Calculated properties

formula & case & theory & Mo–F separation at the saddle point for the bond that breaks [angstrom] & lower bound on the saddle-point imaginary frequency [1/cm] & zero-point energy correction to the transition-state energy relative to the separated reactants [eV] \\
\hline
clean (100) surface of copper & reaction MoF6 → MoF5* + F*, 1.01 nm² surface unit cell & r2SCAN+rVV10 & 2.25 & 57 & -0.05 \\